Simulation summary

- substitutional Si on the Hf site with a paired O vacancy at the 180° domain boundary on the (010) plane in polar Pca2₁ HfO2, same sign of tetragonal distortion in both domains, no polar-layer offset, defect of charge 0 at fractional coordinates (0, 0, 0) and (0.25, -0.25, 0.25) of the paraelectric parent, 3-coordinated oxygen site, wall area 53 Å² per defect: LDA on r²SCAN+rVV10 geometries (remark: not checked against measurements; the defect partly reverses its neighbours) unsigned energy difference of the defect between the two domains 0.406 eV